| Formula | Space group | Case | Method | Remark | Result |
|---|---|---|---|---|---|
| ordered HgS0.5Te0.5 | P-4m2 | on the lattice of Cd2STe | PBEsol | - | mean nearest-neighbour distance 2.615 Å; Hg-site bond length averaged over the 4 nearest neighbours 2.663 Å |
| CoFe | P-6m2 | on the lattice of FePd | PBE | - | mean nearest-neighbour distance 2.679 Å; Co-site bond length averaged over the 12 nearest neighbours 2.702 Å |
| Al3Ni2Co2 | R-3m | +2.4% biaxial strain in the (0001) plane, other dimensions held | PBEsol | doubtful | mean nearest-neighbour distance 2.447 Å; shortest Co nearest-neighbour distance 2.424 Å |
| ordered Cd0.5Zn0.5O | P3m1 | -2.25% biaxial strain in the (0001) plane, other dimensions held | PBE | - | mean nearest-neighbour distance 2.031 Å; shortest O nearest-neighbour distance 1.940 Å; longest center-to-vertex distance in the O coordination polyhedron 2.185 Å |
| Sn2SrAs2 | R-3m | on the lattice of NaSn2As2 | r²SCAN | - | mean nearest-neighbour distance 2.794 Å; Sr-site bond length averaged over the 6 nearest neighbours 3.086 Å |
| AlMo2B2 | Cmmm | on the lattice of Mn2AlB2 | PBEsol | - | mean nearest-neighbour distance 2.000 Å; Mo-site bond length averaged over the 6 nearest neighbours 2.161 Å |
| PtOS | P4/nmm | on the lattice of ZrOS | PBEsol | - | mean nearest-neighbour distance 2.375 Å; Pt-site bond length averaged over the 4 nearest neighbours 2.331 Å |
| CuNi2Ti | Fm-3m | on the lattice of TiNi2Au | PBEsol | - | mean nearest-neighbour distance 2.571 Å; Cu-site bond length averaged over the 8 nearest neighbours 2.571 Å |
| AuCu | P4/mmm | on the lattice of CuIn | PBE | - | mean nearest-neighbour distance 2.873 Å; Au-site bond length averaged over the 12 nearest neighbours 2.948 Å |
| silicon(IV) oxide | I-4 | +1.5% biaxial strain in the (110) plane, other dimensions held | PBE | - | mean nearest-neighbour distance 1.624 Å; shortest O nearest-neighbour distance 1.621 Å; longest center-to-vertex distance in the O coordination polyhedron 1.629 Å |
| Ga2NAs | P3m1 | on the lattice of Ga2NP | r²SCAN | - | mean nearest-neighbour distance 2.079 Å; As-site bond length averaged over the 4 nearest neighbours 2.307 Å |
| Mn3Pt | Pm-3m | on the lattice of PtNi3 | PBEsol | - | mean nearest-neighbour distance 2.546 Å; Mn-site bond length averaged over the 12 nearest neighbours 2.546 Å |
| AgScSe2 | R3m | on the lattice of ScAgS2 | PBEsol | - | mean nearest-neighbour distance 2.475 Å; first-shell ⟨d⟩ at the Se site 2.568 Å |
| PtSTe | P3m1 | on the lattice of SnSTe | rev-vdW-DF2 | - | mean nearest-neighbour distance 2.589 Å; Pt-site bond length averaged over the 6 nearest neighbours 2.590 Å |
| MoNbO4 | C2/m | +2.4% biaxial strain in the (010) plane, other dimensions held | r²SCAN | - | mean nearest-neighbour distance 1.989 Å; shortest Nb nearest-neighbour distance 1.984 Å; longest center-to-vertex distance in the Nb coordination polyhedron 2.069 Å |
| Rb2SBr3I3 | R3m | +3% shear strain between [0001] and [1-100] | PBEsol | - | mean nearest-neighbour distance 2.839 Å; shortest I nearest-neighbour distance 2.668 Å; longest center-to-vertex distance in the I coordination polyhedron 2.668 Å |
| ZnPbS2 | R-3m | on the lattice of PbCdS2 | PBEsol | - | mean nearest-neighbour distance 2.748 Å; Zn-site bond length averaged over the 6 nearest neighbours 2.665 Å |
| Al4CuTi | Amm2 | +1% biaxial strain in the (001) plane, other dimensions held | PBE | - | mean nearest-neighbour distance 2.746 Å; shortest Ti nearest-neighbour distance 2.791 Å; longest center-to-vertex distance in the Ti coordination polyhedron 2.880 Å |
| InNi6As | P4/mmm | -1.5% biaxial strain in the (001) plane, other dimensions held | PBE | - | mean nearest-neighbour distance 2.509 Å; shortest In nearest-neighbour distance 2.557 Å; longest center-to-vertex distance in the In coordination polyhedron 2.650 Å |
| MnCaSSe | Cm | +1.6% uniaxial strain along [100], other dimensions held | PBEsol | - | mean nearest-neighbour distance 2.668 Å; shortest Se nearest-neighbour distance 2.680 Å; longest center-to-vertex distance in the Se coordination polyhedron 2.919 Å |
| TaNb2WRu2 | P4mm | +1.5% biaxial strain in the (110) plane, other dimensions held | r²SCAN | - | mean nearest-neighbour distance 2.751 Å; shortest Ru nearest-neighbour distance 2.731 Å; longest center-to-vertex distance in the Ru coordination polyhedron 3.282 Å |
| cubic strontium tin oxide | - | on the lattice of CaSnO3 | r²SCAN | - | mean nearest-neighbour distance 2.175 Å; Sr-site bond length averaged over the 12 nearest neighbours 2.840 Å |
| YGa2N3 | P3m1 | on the lattice of InGa2N3 | PBE | - | mean nearest-neighbour distance 1.981 Å; Y-site bond length averaged over the 4 nearest neighbours 2.166 Å |
| GeSb2S4 | - | ultrathin sheet | PBE | - | mean nearest-neighbour distance 2.660 Å; thickness t measured between outermost atomic centres 10.14 Å; unit-cell edge length a 3.865 Å; first-shell ⟨d⟩ at the S site 2.815 Å |
| Al5Ag2IrRu | Pmm2 | on the lattice of RuIrCu2Al5 | PBEsol | - | mean nearest-neighbour distance 2.459 Å; first-shell ⟨d⟩ at the Ag site 2.554 Å |
| Ga4Eu | I4/mmm | +4.5% biaxial strain in the (001) plane, other dimensions held | PBE | - | mean nearest-neighbour distance 2.801 Å; shortest Eu nearest-neighbour distance 3.514 Å; longest center-to-vertex distance in the Eu coordination polyhedron 3.522 Å |
| NbTi2N3 | Pmmm | +0.75% shear strain between [001] and [010] | r²SCAN | - | mean nearest-neighbour distance 2.137 Å; shortest N nearest-neighbour distance 2.098 Å; longest center-to-vertex distance in the N coordination polyhedron 2.177 Å |
| HfSi2N4 | Cc | -3.6% uniaxial strain along [100], other dimensions held | PBE | - | mean nearest-neighbour distance 1.753 Å; shortest Si nearest-neighbour distance 1.660 Å; longest center-to-vertex distance in the Si coordination polyhedron 1.908 Å |
| potassium metaniobate | Amm2 | +2.25% shear strain between [100] and [010] | PBEsol | doubtful | mean nearest-neighbour distance 2.077 Å; longest center-to-vertex distance in the K coordination polyhedron 2.960 Å |
| MoTe2 | - | sheet, +4.8% uniaxial strain along a shortest lattice vector, other dimensions held | PBEsol | - | mean nearest-neighbour distance 2.697 Å; thickness t measured between outermost atomic centres 3.541 Å; shortest Mo nearest-neighbour distance 2.697 Å; longest center-to-vertex distance in the Mo coordination polyhedron 2.726 Å |
| PbGe | I-4m2 | on the lattice of PbSi | PBE | - | mean nearest-neighbour distance 2.907 Å; Ge-site bond length averaged over the 6 nearest neighbours 2.987 Å |
| L12 Co3Pd | - | - | PBEsol | - | mean nearest-neighbour distance 2.539 Å; unit-cell edge length a 3.591 Å; Co-site bond length averaged over the 12 nearest neighbours 2.539 Å |